Simulation summary

| Formula | Space group | System | Method | Shear modulus (Hill average) [GPa] | Young's modulus (Hill average) [GPa] | Poisson's ratio (Hill average) | Longitudinal speed of sound in a polycrystal [km/s] | Transverse speed of sound in a polycrystal [km/s] | Elastic Debye temperature [K] |
|---|---|---|---|---|---|---|---|---|---|
| In3P2Sb | Imm2 | on the lattice of In3As2Sb | PBEsol | 26.47 | 64.98 | 0.228 | 3.941 | 2.341 | 247.6 |